DFT results

Calculations on the reaction OH(surface) + HCl(g) → Cl(surface) + H2O(g) on rearranged OH-terminated amorphous InGaZnO4 with 1.7 OH/nm² replaced by Cl (1.16 nm² surface cell) with rev-vdW-DF2//r2SCAN+rVV10 (remark: not checked against measurements; one patch of a glass that a learned potential made) yield a mean reaction energy (from zero up to this coverage) of -0.79 eV and a mean reaction energy (from 0.9 per nm² up to this coverage) of -0.65 eV.